Calculated properties

- Co₆Zn₃Si₂Ge [Cmmm, No. 65]: HSE06 (remark: without LO-TO splitting) highest-frequency Γ mode without LO–TO splitting 381 1/cm
- Cu3Au-type Mn₃Ge, [001] axis strained uniaxially by -2.4%: PBEsol net spin moment 1.25 Bohr magnetons per atom; vs measured: unstrained Mn3Ge (D0_22, I4/mmm): saturation moment per atom = 0.23 μB (298 K, composition Mn3.4Ge)
- TaNbMo2P4 [Amm2]: r²SCAN unit-cell edge length a 3.276 Å, lattice parameter b 6.490 Å, lattice constant c 11.39 Å, ρ 8.084 g cm⁻³, average nearest-neighbor distance 2.475 Å
- CuAg [P-6m2], on the lattice of PdAg: PBEsol lowest zone-center optical phonon frequency (negative if imaginary) 68.03 1/cm, basal-plane ρe-ph at room temperature 4.775 micro-ohm cm, c-axis resistivity due to electron-phonon scattering at room temperature 5.229 micro-ohm cm, electron-phonon mass enhancement parameter λ 0.317, mean free path of electrons at room temperature 16.84 nm
- ScCuSSe [P3m1, No. 156]: PBEsol K0 87 GPa
- ThSiSe [I4/mmm, No. 139], shear strain of +3% between the [110] and [001] directions: HSE12s DOS near EF (about ±0.2 eV) 0.082 states/eV per atom, strain-induced change in total energy 4.210 meV per atom, shear component of the stress tensor 1.926 GPa
- Y₂S₂Te [P3̄m1, No. 164]: PBEsol harmonic mean of the directional hole effective masses 0.356 m_0, arithmetic mean of the Voigt and Reuss shear moduli 25.04 GPa, Hill-averaged Young's modulus 66.74 GPa, C11 93.95 GPa, C12 59.30 GPa
- ordered Ba₀.₈Sr₀.₂Te [R3̄m, No. 166], [0001] axis strained uniaxially by +3.6%: HSE06 mean atomic volume 43.0 Å³ per atom
- CdGa₂S₃Se [P1, No. 1]: SOGGA harmonic mean of the directional hole effective masses 0.413 m_0
- Ni5Al3 [Cmmm], +1% biaxial strain in the (010) plane: r²SCAN DOS near EF (about ±0.2 eV) 0.464 states/eV per atom, strain-induced change in total energy 1.793 meV per atom, avg. in-plane stress (+ = tension) 2.494 GPa
- Ti₅Co [P4/mmm, No. 123]: EAM (force field) mean atomic volume 16.6 Å³ per atom
- V2In3 [C2/m]: r²SCAN ρ 7.763 g cm⁻³, average nearest-neighbor distance 2.685 Å, unit-cell edge length a 10.50 Å, lattice parameter b 3.035 Å, lattice constant c 7.388 Å, interaxial angle β in the conventional cell 125.8 °
- CrCo2Al [Fm-3m], +2% biaxial strain in the (001) plane: PBEsol lowest zone-center optical phonon frequency (negative if imaginary) 223.0 1/cm
- Pt3Pd [I4/mmm], +3% biaxial strain in the (001) plane, other dimensions held: PET-OMAD-S (machine-learned potential) lowest zone-center optical phonon frequency (negative if imaginary) 97.22 1/cm
- WAs₂ [C2/m, No. 12], ε_biax = +1% in the (001) plane: CHGNet 0.3.0 (machine-learned potential) strain-induced change in total energy 1.372 meV per atom, avg. in-plane stress (+ = tension) 1.280 GPa
- SrAgO₂ [P4/mmm, No. 123], [001] axis strained uniaxially by +1.6%: PBEsol computed Eg 0.00 eV